monoclinic Si₄CGe₃ (#8), neutral Cu at an interstitial site, 32-site supercell, all Δμ = 0 relative to the elemental phases
functional: DFT (r2SCAN)
ΔEf: 0.5 eV

monoclinic SnGe₃S₂Se₂ (#6), neutral antisite Ge on the Se sublattice (site 1 of 3), 32-site supercell, all Δμ = 0 relative to the elemental phases
functional: rVV10
ΔEf: 2.2 eV